Calculated properties

According to PBEsol on HSE06 geometries, Zn on Ga's site next to Zn on Ga's site in zinc-blende GaP (F-43m) (charge -1, spin 1/2, about C2v symmetry, nucleus: Ga with 4 P at 2.32 to 2.37 Å, 2.32 Å from the atom with the most spin, mean of 2 alike) (remark: probably depends on the cell's size) has an atomic spin population (Voronoi partitioning) of 0.002 electrons. According to r2SCAN on HSE06 geometries, Be on C's site in 4H-SiC (P63mc) (4H polytype, charge -1, spin 1/2, on the quasi-cubic site of C, about Cs symmetry, nucleus: Si with 4 C at 1.86 to 1.90 Å, 4.81 Å from the atom with the most spin, mean of 2 alike) has an atomic spin population (Voronoi partitioning) of 0.005 electrons. According to r2SCAN on HSE06 geometries, substitutional Pt complexed with substitutional S (Pt(Si)–S(Si)) in Si (charge +1, spin 1/2, about C1 symmetry, nucleus: Si with 1 Pt at 2.33 Å and 3 Si at 2.34 to 2.41 Å, 2.33 Å from the atom with the most spin) has an atomic spin population (Voronoi partitioning) of 0.075 electrons. At the r2SCAN on HSE06 geometries level, substitutional Cu on the Hf site (Cu(Hf)) in zircon-type HfSiO₄ (charge -2, spin 1/2, about C2v symmetry, nucleus: O with 1 Si at 1.61 Å, 1 Cu at 2.11 Å and 1 Hf at 2.17 Å, 2.11 Å from the atom with the most spin, mean of 2 alike) shows an atomic spin population (Voronoi partitioning) of 0.037 electrons. According to DD-PBE0 on HSE06 geometries, Zr on Si's site next to Zr on Si's site in alpha-quartz SiO2 (P3221) (charge -1, spin 1/2, about C1 symmetry, nucleus: Zr with 4 O at 1.93 to 1.97 Å, part of the defect, 3.06 Å from the atom with the most spin) (remark: a lower, rearranged state exists) has an atomic spin population (Voronoi partitioning) of 0.258 electrons. At the r2SCAN on HSE06 geometries level, substitutional Os on the Zr site (Os(Zr)) in monoclinic ZrO₂ (P2₁/c) (charge -3, spin 1/2, about C1 symmetry, nucleus: O with 1 Os at 2.01 Å and 3 Zr at 2.09 to 2.24 Å, 2.01 Å from the atom with the most spin) (remark: this charge is never the stable one) shows an atomic spin population (Voronoi partitioning) of 0.062 electrons. At the r2SCAN on HSE06 geometries level, substitutional Zr on the La site complexed with a H interstitial (Zr(La)–Hᵢ) in hexagonal La₂O₃ (charge +1, spin 1/2, about C1 symmetry, nucleus: La with 7 O at 2.33 to 2.87 Å and 1 H at 2.69 Å, 2.69 Å from the atom with the most spin) (remark: this charge is never the stable one) shows an atomic spin population (Voronoi partitioning) of 0.035 electrons. According to hybrid DFT (HSE06), substitutional Co on the Hf site (Co(Hf)) in HfZrO₄ (Pc) (polar orthorhombic phase, Hf and Zr in alternate (001) planes, charge +1, spin 1, about C1 symmetry, nucleus: Co with 6 O at 1.85 to 1.95 Å, part of the defect and with the most spin) (remark: a lower, rearranged state exists; the ground state is unsure) has an atomic spin population (Voronoi partitioning) of 1.146 electrons, a site-projected net spin of s character (PAW sphere) of 0.004 electrons, a l = 1 component of the spin population in the atom's PAW sphere of 0.014 electrons and an atomic d spin population ρd (PAW sphere) of 1.113 electrons. At the PBEsol on HSE06 geometries level, substitutional Nb on the Hf site complexed with interstitial O (Nb(Hf)–Oᵢ) in baddeleyite-type HfO₂ (charge -2, spin 1/2, about C1 symmetry, nucleus: Hf with 8 O at 2.07 to 2.53 Å, 3.37 Å from the atom with the most spin) shows an atomic spin population (Voronoi partitioning) of 0.007 electrons. According to PBEsol on HSE06 geometries, substitutional Ir on the Ga site (Ir(Ga)) in beta-Ga₂O₃ (charge +2, spin 1, on the Ga site with 6 O at a mean 2.00 Å, about Cs symmetry, nucleus: Ir with 6 O at 1.91 to 2.01 Å, part of the defect and with the most spin) has an atomic spin population (Voronoi partitioning) of 1.015 electrons. At the hybrid DFT (HSE06) level, B on Si's site next to Mg on Si's site in β-Si3N4 (P63/m) (charge 0, spin 1/2, about C1 symmetry, nucleus: Si with 4 N at 1.63 to 2.03 Å, 2.74 Å from the atom with the most spin) shows an atomic spin population (Voronoi partitioning) of 0.022 electrons, a site-projected net spin of s character (PAW sphere) of 0.002 electrons, a l = 1 component of the spin population in the atom's PAW sphere of 0.012 electrons and an atomic d spin population ρd (PAW sphere) of 0.001 electrons. At the hybrid DFT (HSE06) level, substitutional Hf on the Al site complexed with substitutional N on the O site (Hf(Al)–N(O)) in α-Al₂O₃ (R3̄c) (charge +1, spin 1/2, about C1 symmetry, nucleus: Al with 5 O at 1.81 to 2.04 Å and 1 N at 1.93 Å, 1.93 Å from the atom with the most spin) shows an atomic spin population (Voronoi partitioning) of 0.000 electrons, a site-projected net spin of s character (PAW sphere) of -0.003 electrons, a l = 1 component of the spin population in the atom's PAW sphere of -0.003 electrons and an atomic d spin population ρd (PAW sphere) of 0.001 electrons. At the DD-PBE0 on HSE06 geometries level, substitutional Au on the Al site (Au(Al)) in AlN (charge +2, spin 1, about C3v symmetry, nucleus: Al with 4 N at 1.86 to 1.92 Å, 1.92 Å from the atom with the most spin, mean of 3 alike) shows an atomic spin population (Voronoi partitioning) of 0.000 electrons. According to hybrid DFT (HSE06), substitutional N on the P site complexed with substitutional O on the P site (N(P)–O(P)) in InP (charge 0, spin 1/2, about Cs symmetry, nucleus: P with 4 In at 2.56 Å, 6.55 Å from the atom with the most spin, mean of 2 alike) has an atomic spin population (Voronoi partitioning) of 0.012 electrons, a site-projected net spin of s character (PAW sphere) of 0.002 electrons and a l = 1 component of the spin population in the atom's PAW sphere of 0.006 electrons. At the PBEsol on HSE06 geometries level, Ir on In's site in bixbyite In2O3 (Ia-3) (charge +3, spin 3/2, on the In site with 6 O at a mean 2.18 Å, about S6 symmetry, nucleus: In with 6 O at 2.09 to 2.38 Å, 3.4 Å from the atom with the most spin, mean of 6 alike) shows an atomic spin population (Voronoi partitioning) of 0.013 electrons. At the r2SCAN on HSE06 geometries level, substitutional Zn on the Y site (Zn(Y)) in cubic Y₂O₃ (charge +1, spin 1, on the Y site with 6 O at a mean 2.28 Å, about C2 symmetry, nucleus: Y with 6 O at 2.24 to 2.33 Å, 2.26 Å from the atom with the most spin, mean of 2 alike) (remark: a lower, rearranged state exists) shows an atomic spin population (Voronoi partitioning) of -0.013 electrons. According to DD-PBE0 on HSE06 geometries, substitutional Se on the As site complexed with a H interstitial (Se(As)–Hᵢ) in GaAs (charge +1, spin 1/2, about C3v symmetry, nucleus: Ga with 1 H at 1.69 Å and 3 As at 2.42 Å, 3.45 Å from the atom with the most spin) (remark: this charge is never the stable one) has an atomic spin population (Voronoi partitioning) of 0.123 electrons. At the hybrid DFT (HSE06) level, substitutional F on the O site complexed with substitutional P on the Si site (F(O)–P(Si)) in zircon (ZrSiO₄) (charge -1, spin 1/2, about C1 symmetry, nucleus: Zr with 1 F at 2.10 Å and 7 O at 2.17 to 2.33 Å, 3.47 Å from the atom with the most spin) (remark: this charge is never the stable one) shows an atomic spin population (Voronoi partitioning) of 0.253 electrons, a site-projected net spin of s character (PAW sphere) of 0.021 electrons, an atomic d spin population ρd (PAW sphere) of 0.184 electrons and an atomic f spin population ρf (PAW sphere) of 0.001 electrons. According to hybrid DFT (HSE06), substitutional S complexed with an O interstitial (S(Ge)–Oᵢ) in Ge (at the measured lattice, charge +1, spin 1/2, about C1 symmetry, nucleus: Ge with 4 Ge at 2.44 to 2.45 Å, 3.92 Å from the atom with the most spin) has an atomic spin population (Voronoi partitioning) of 0.035 electrons, a site-projected net spin of s character (PAW sphere) of 0.007 electrons, a l = 1 component of the spin population in the atom's PAW sphere of 0.011 electrons and an atomic d spin population ρd (PAW sphere) of 0.002 electrons. At the r2SCAN on HSE06 geometries level, substitutional Ga on the Sn site complexed with substitutional Ga on the Sn site (Ga(Sn)–Ga(Sn)) in rutile SnO₂ (P4₂/mnm) (charge -1, spin 1/2, about Cs symmetry, nucleus: Sn with 6 O at 2.04 to 2.18 Å, 2.18 Å from the atom with the most spin) shows an atomic spin population (Voronoi partitioning) of -0.007 electrons.